Computed values

Within r2SCAN+rVV10, CaAg3Te3 in R-3 is found to have an electrons per atom (filled shells, Ag 4d) of 9.9, a band centre from the Fermi level (filled shells, Ag 4d) of -3.96 eV, an electrons per atom (filled shells, Te 5s) of 1.8, a band centre from the Fermi level (filled shells, Te 5s) of -10.93 eV, an electrons per atom (filled shells, Te 5p) of 4.9 and a band centre from the Fermi level (filled shells, Te 5p) of -2.24 eV. Ca4GaSi3 in Pmm2 was studied in DFT-r2SCAN, where its electrons per atom (filled shells, Ga 4s) equals 1.4, its band centre from the Fermi level (filled shells, Ga 4s) equals -6.18 eV, its electrons per atom (filled shells, Ga 4p) equals 3.0, its band centre from the Fermi level (filled shells, Ga 4p) equals -1.97 eV, its electrons per atom (filled shells, Si 3p) equals 3.7 and its band centre from the Fermi level (filled shells, Si 3p) equals -2.51 eV. C5H6ClNO5 in P-1 was studied in r2SCAN+rVV10, where its electrons per atom (filled shells, N 2p) equals 3.4, its band centre from the valence band top (filled shells, N 2p) equals -6.94 eV, its electrons per atom (filled shells, Cl 3p) equals 1.4 and its band centre from the valence band top (filled shells, Cl 3p) equals -7.98 eV. Within r2SCAN+rVV10, LaAgSe2 in P-421m is found to have an electrons per atom (filled shells, Ag 4d) of 9.8, a band centre from the valence band top (filled shells, Ag 4d) of -3.49 eV, an electrons per atom (filled shells, La 5d) of 1.8, an electrons per atom (filled shells, La 4f) of 0.2, a band centre from the valence band top (filled shells, La 4f) of -1.34 eV and an electrons per atom (filled shells, Se 4p) of 4.7. Within DFT-r2SCAN, V2WCr in Fm-3m is found to have an electrons per atom (filled shells, V 3d) of 3.9, a band centre from the Fermi level (filled shells, V 3d) of -1.80 eV, an electrons per atom (filled shells, W 5d) of 5.1, a band centre from the Fermi level (filled shells, W 5d) of -2.33 eV, an electrons per atom (filled shells, Cr 3d) of 5.1 and a band centre from the Fermi level (filled shells, Cr 3d) of -1.83 eV. Within DFT-r2SCAN, Ba2Sr2Cu in P4/mmm is found to have an electrons per atom (filled shells, Ba 5p) of 6.0, a band centre from the Fermi level (filled shells, Ba 5p) of -14.69 eV, an electrons per atom (filled shells, Cu 3d) of 9.9 and a band centre from the Fermi level (filled shells, Cu 3d) of -2.98 eV. Within DFT-r2SCAN, MgAl4S7 in Pmn21 is found to have an electrons per atom (filled shells, Al 3p) of 1.6, an electrons per atom (filled shells, S 3p) of 4.8 and a band centre from the valence band top (filled shells, S 3p) of -1.97 eV. Within DFT-r2SCAN, BiAl2SbO8 in Cmmm is found to have an electrons per atom (filled shells, Sb 5s) of 0.7, a band centre from the valence band top (filled shells, Sb 5s) of -8.66 eV, an electrons per atom (filled shells, Sb 5p) of 1.1, a band centre from the valence band top (filled shells, Sb 5p) of -5.25 eV, an electrons per atom (filled shells, O 2p) of 5.1 and a band centre from the valence band top (filled shells, O 2p) of -2.94 eV. Within DFT-r2SCAN, Pd3Pt3In2 in Pmmm is found to have an electrons per atom (filled shells, Pd 4d) of 9.3, a band centre from the Fermi level (filled shells, Pd 4d) of -2.66 eV, an electrons per atom (filled shells, Pt 5d) of 9.0, a band centre from the Fermi level (filled shells, Pt 5d) of -2.85 eV, an electrons per atom (filled shells, In 5s) of 1.1 and a band centre from the Fermi level (filled shells, In 5s) of -6.15 eV. Within DFT-r2SCAN, Ca3Cu2In3 in C2/m is found to have an electrons per atom (filled shells, Cu 3d) of 9.8, a band centre from the Fermi level (filled shells, Cu 3d) of -3.18 eV, an electrons per atom (filled shells, In 5s) of 1.5, a band centre from the Fermi level (filled shells, In 5s) of -5.38 eV, an electrons per atom (filled shells, In 5p) of 2.9 and a band centre from the Fermi level (filled shells, In 5p) of -1.88 eV. Within DFT-r2SCAN, CoNi3Cu in R3m is found to have an electrons per atom (filled shells, Co 3d) of 7.7, a band centre from the Fermi level (filled shells, Co 3d) of -2.98 eV, an electrons per atom (filled shells, Ni 3d) of 8.8, a band centre from the Fermi level (filled shells, Ni 3d) of -2.23 eV, an electrons per atom (filled shells, Cu 3d) of 9.8 and a band centre from the Fermi level (filled shells, Cu 3d) of -3.09 eV. La3BiSn4O14 in R-3m was studied in DFT-r2SCAN, where its electrons per atom (filled shells, Bi 6p) equals 1.2, its band centre from the valence band top (filled shells, Bi 6p) equals -3.16 eV, its electrons per atom (filled shells, Sn 5s) equals 0.7, its band centre from the valence band top (filled shells, Sn 5s) equals -5.89 eV, its electrons per atom (filled shells, Sn 5p) equals 0.9 and its band centre from the valence band top (filled shells, Sn 5p) equals -3.29 eV. GdSb in Fm-3m was studied in r2SCAN+rVV10, where its electrons per atom (filled shells, Gd 5d) equals 2.0, its electrons per atom (filled shells, Gd 4f) equals 7.1, its band centre from the Fermi level (filled shells, Gd 4f) equals -5.56 eV, its electrons per atom (filled shells, Sb 5s) equals 1.5, its band centre from the Fermi level (filled shells, Sb 5s) equals -8.95 eV and its electrons per atom (filled shells, Sb 5p) equals 3.8. KLiBaH4 in Cmcm was studied in DFT-r2SCAN, where its electrons per atom (filled shells, K 3p) equals 6.0, its band centre from the valence band top (filled shells, K 3p) equals -13.05 eV, its electrons per atom (filled shells, Ba 5p) equals 6.0, its band centre from the valence band top (filled shells, Ba 5p) equals -11.93 eV, its electrons per atom (filled shells, H 1s) equals 1.6 and its band centre from the valence band top (filled shells, H 1s) equals -1.29 eV. Within DFT-r2SCAN, Mg3Pd2Sn2 in C2/m is found to have an electrons per atom (filled shells, Pd 4d) of 9.5, a band centre from the Fermi level (filled shells, Pd 4d) of -3.84 eV, an electrons per atom (filled shells, Sn 5s) of 1.6, a band centre from the Fermi level (filled shells, Sn 5s) of -7.95 eV, an electrons per atom (filled shells, Sn 5p) of 3.5 and a band centre from the Fermi level (filled shells, Sn 5p) of -3.31 eV. Within r2SCAN+rVV10, Ra2PBr in R-3m is found to have an electrons per atom (filled shells, P 3p) of 5.0, a band centre from the valence band top (filled shells, P 3p) of -0.35 eV, an electrons per atom (filled shells, Br 4p) of 5.8 and a band centre from the valence band top (filled shells, Br 4p) of -4.11 eV. Within DFT-r2SCAN, CaLaPt4In2 in P-6m2 is found to have an electrons per atom (filled shells, La 5d) of 2.1, a band centre from the Fermi level (filled shells, La 5d) of -2.83 eV, an electrons per atom (filled shells, La 4f) of 0.2, a band centre from the Fermi level (filled shells, La 4f) of -2.39 eV, an electrons per atom (filled shells, Pt 5d) of 9.1 and a band centre from the Fermi level (filled shells, Pt 5d) of -2.98 eV. Mn2IrS6 in P-1 was studied in r2SCAN+rVV10, where its electrons per atom (filled shells, Mn 3d) equals 5.3, its band centre from the valence band top (filled shells, Mn 3d) equals -3.61 eV, its electrons per atom (filled shells, Ir 5d) equals 7.3, its band centre from the valence band top (filled shells, Ir 5d) equals -3.76 eV, its electrons per atom (filled shells, S 3p) equals 4.5 and its band centre from the valence band top (filled shells, S 3p) equals -3.53 eV. Within DFT-r2SCAN, Ca2RhIrSb2 in Ibam is found to have an electrons per atom (filled shells, Rh 4d) of 8.6, a band centre from the Fermi level (filled shells, Rh 4d) of -2.73 eV, an electrons per atom (filled shells, Ir 5d) of 8.3, a band centre from the Fermi level (filled shells, Ir 5d) of -3.05 eV, an electrons per atom (filled shells, Sb 5s) of 1.7 and a band centre from the Fermi level (filled shells, Sb 5s) of -10.32 eV. Within DFT-r2SCAN, Sc2Ni12P7 in P-6 is found to have an electrons per atom (filled shells, Sc 3d) of 2.1, a band centre from the Fermi level (filled shells, Sc 3d) of -2.84 eV, an electrons per atom (filled shells, Ni 3d) of 8.8, a band centre from the Fermi level (filled shells, Ni 3d) of -2.60 eV, an electrons per atom (filled shells, P 3p) of 3.9 and a band centre from the Fermi level (filled shells, P 3p) of -5.57 eV. Within DFT-r2SCAN, Rb3Li2PdF9 in P-3m1 is found to have an electrons per atom (filled shells, Rb 4p) of 6.0, a band centre from the valence band top (filled shells, Rb 4p) of -7.25 eV, an electrons per atom (filled shells, Pd 4d) of 7.6, a band centre from the valence band top (filled shells, Pd 4d) of -3.63 eV, an electrons per atom (filled shells, F 2p) of 5.7 and a band centre from the valence band top (filled shells, F 2p) of -1.96 eV. C14H12N2O3S in P-1 was studied in r2SCAN+rVV10, where its electrons per atom (filled shells, N 2p) equals 3.4, its band centre from the valence band top (filled shells, N 2p) equals -5.33 eV, its electrons per atom (filled shells, S 3p) equals 1.4 and its band centre from the valence band top (filled shells, S 3p) equals -8.24 eV. Within DFT-r2SCAN, Fe2IrSi in Immm is found to have an electrons per atom (filled shells, Fe 3d) of 6.7, a band centre from the Fermi level (filled shells, Fe 3d) of -2.79 eV, an electrons per atom (filled shells, Ir 5d) of 8.1, a band centre from the Fermi level (filled shells, Ir 5d) of -3.90 eV, an electrons per atom (filled shells, Si 3p) of 3.0 and a band centre from the Fermi level (filled shells, Si 3p) of -5.35 eV. Within r2SCAN+rVV10, C30H15IN9 in P1 is found to have an electrons per atom (filled shells, I 5p) of 4.8 and a band centre from the valence band top (filled shells, I 5p) of -2.25 eV.